Calculated properties

rVV10 gives SO2 (space group P212121) (at 4 GPa) a lowest optical phonon at the zone centre (negative if imaginary) of 81.63 cm⁻¹.
PBEsol predicts that AuSbO4 (space group I-4, No. 82) has a lowest optical phonon at the zone centre (negative if imaginary) of 148.3 cm⁻¹, a mean electronic relative permittivity of 5.341 and a long-wavelength refractive index (mean over directions) of 2.311.
PBEsol gives ScZrRuRh (space group F-43m, No. 216) a lowest optical phonon at the zone centre (negative if imaginary) of 169.0 cm⁻¹, an electron-phonon coupling constant λ of 0.173 and an electrons' mean free path at 300 K of 20.54 nm.
HSE06 gives Y4Au3Li (space group P4/mmm) (-2.4% biaxial strain in the (001) plane) a lowest optical phonon at the zone centre (negative if imaginary) of 40.88 cm⁻¹.
r2SCAN gives cubic perovskite BaMoO3 (-1% uniaxial strain parallel to [111]) a lowest optical phonon at the zone centre (negative if imaginary) of 143.1 cm⁻¹.
r2SCAN predicts that Ca2ScBiO6 (space group R-3, No. 148) has a lowest optical phonon at the zone centre (negative if imaginary) of 73.01 cm⁻¹, a mean electronic relative permittivity of 4.367, a long-wavelength refractive index (mean over directions) of 2.090 and a birefringence (extraordinary less ordinary index) of 0.012.
PET-MAD-S 1.6 (machine-learned potential) gives Ca2PtO4 (space group Imma, No. 74) a lowest optical phonon at the zone centre (negative if imaginary) of 106.3 cm⁻¹.
r2SCAN predicts that Cu2ZnGeTe4 (space group I-4) (-1% biaxial strain in the (001) plane) has a lowest optical phonon at the zone centre (negative if imaginary) of 56.09 cm⁻¹.
PBEsol gives magnesium metavanadate (space group C2/m, No. 12) (remark: doubtful: this method may have relaxed the cell to another structure than the given one) a lowest optical phonon at the zone centre (negative if imaginary) of 90.28 cm⁻¹ and a mean electronic relative permittivity of 4.098.
PBEsol predicts that B5N4P (space group I-4, No. 82) has a lowest optical phonon at the zone centre (negative if imaginary) of 496.3 cm⁻¹, a mean electronic relative permittivity of 5.840, a mean linear thermal expansion coefficient at 300 K of 2.367 10⁻⁶/K, a thermal expansion coefficient across the c axis at 300 K of 2.368 10⁻⁶/K, a thermal expansion coefficient along the c axis at 300 K of 2.366 10⁻⁶/K and a mean Grüneisen parameter at 300 K of 0.887.
PBEsol predicts that Sc2LuAlO6 (space group R-3, No. 148) has a lowest optical phonon at the zone centre (negative if imaginary) of 129.7 cm⁻¹, a mean electronic relative permittivity of 4.311, a mean lattice thermal conductivity at 300 K of 9.536 W/(m K), a lattice thermal conductivity across the c axis at 300 K of 10.41 W/(m K), a lattice thermal conductivity along the c axis at 300 K of 7.778 W/(m K) and a mean lattice thermal conductivity at 300 K with a single isotope of each element of 9.538 W/(m K).
PBEsol gives MgZn2Te3 (space group Cmc21, No. 36) a lowest optical phonon at the zone centre (negative if imaginary) of 32.70 cm⁻¹, a mean lattice thermal conductivity at 300 K of 7.142 W/(m K) and a mean lattice thermal conductivity at 300 K with a single isotope of each element of 7.324 W/(m K).
PET-OMAD-S (machine-learned potential) predicts that Mg2Hg5S7 (space group R3m, No. 160) (+4.5% [0001]/[1-100] shear strain) has a lowest optical phonon at the zone centre (negative if imaginary) of 14.58 cm⁻¹.
PBEsol predicts that ordered CsBa0.25Sr0.75Bi (space group I-42m, No. 121) (+0.8% (001) biaxial strain) has a lowest optical phonon at the zone centre (negative if imaginary) of 23.73 cm⁻¹.
MACE-MPA-0 (machine-learned potential) gives Ta2NbSiC4 (space group P3m1, No. 156) a lowest optical phonon at the zone centre (negative if imaginary) of 42.29 cm⁻¹.
HSE06+D3 predicts that SO2Cl2 (space group Fdd2) (at 6 GPa) has a lowest optical phonon at the zone centre (negative if imaginary) of -59.56 cm⁻¹.